Calculated properties

Within r²SCAN, an O vacancy with added 2 H near the interface of amorphous SiO2 on β-Ga2O3(-201) (1.0 Å into the β-Ga2O3 from interface 1) (remark: one site in one model; the passivant doesn't stay bonded at the defect; its depth differs with its charge; not checked against measurements) is found to have a binding energy (positive if bound) relative to 2 separate atoms of interstitial H 5.2 Å into the β-Ga2O3 (Fermi level at mid-gap of β-Ga2O3) of 0.96 eV.